Simulation summary

Task: estimate the rev-vdW-DF2 result for C2H4 adsorbed on Mo(111) (remark: this method missed its lab check on binding energies).
Answer: harmonic free energy of adsorption at 10 Pa (200 °C) -0.39 eV, harmonic free energy of adsorption at 10 Pa (300 °C) -0.14 eV and harmonic free energy of adsorption at 10 Pa (400 °C) 0.11 eV